DFT results

Task: estimate the r2SCAN+rVV10 with HSE06 band edges result for Ta(110) bonded to rock salt-structured CaO(001).
Answer: Schottky barrier Φn 1.19 eV